DFT results

According to r2SCAN, Be8Al8VSi7N24 [P1] has a bulk modulus of 218 GPa.
At the r2SCAN level, Sc₂GeO₂ [I4/mmm] shows a bulk modulus of 83 GPa.
According to r2SCAN, Fe₃Ir₈ [C2/m] has a bulk modulus of 303 GPa.
According to r²SCAN+rVV10, IrSb₇Te₁₆F₄₈ [P1] has a bulk modulus of 20 GPa.
At the LDA level, Zr4AlC3 [P63/mmc] shows a bulk modulus of 172 GPa.
At the r2SCAN level, FeSi2 [Fm-3m] shows a bulk modulus of 150 GPa. When FeSi2 (Cmce) is measured, the bulk modulus is 243.5 GPa.
At the r2SCAN level, V3Cr4 [R3m] (no spin) shows a bulk modulus of 241 GPa.
At the r2SCAN level, CaZnOS [P6₃mc] shows a bulk modulus of 78 GPa.